Cs2SnCl4Br2 [I4/mmm], (100) facet, 7.5 Å film; HSE06; computed smallest direct gap: 3.786 eV
SrAg4 [I4/mmm], (100) facet, 4.3 Å film; HSE06 (remark: doubtful); computed smallest direct gap: 0.453 eV